Computed values

| crystal | method | imaginary dielectric function ε2 (interband only) at 3 eV | imaginary dielectric function ε2 (interband only) at 5 eV |
|---|---|---|---|
| tetragonal CuRh2O4 | r²SCAN | 7.4 | 2.8 |